formula	space group	system	functional	remark	result
trigonal Mg4TiSiO8	P3m1	-	r2SCAN	-	calculated direct band gap 5.132 eV
Mn3SeTe2	Imm2	-	PBE	-	total magnetic moment per atom 2.46 μB per atom
Mn3Co3Sn2	P-4m2	-	PBE	-	total magnetic moment per atom 1.54 μB per atom
hexagonal YFe3AlSi	P6_3/mmc	-	MACE-MPA-0 (machine-learned potential)	-	C44 91.20 GPa
trigonal CoPtNi4Cu2	P3m1	under an applied pressure of 5 GPa	CHGNet 0.3.0 (machine-learned potential)	-	volume per atom 11.6 A^3/atom
Pt2ZnSn	F-43m	at 4 GPa	rev-vdW-DF2	without LO-TO splitting	maximum zone-center phonon frequency (no LO-TO splitting) 158 cm^-1
trigonal In4Se3S	P3m1	-	PBE+D3(BJ)	-	electron band mass 0.08 m_0
MgZnBr4	-	2D sheet	LDA	-	ionization energy 7.22 eV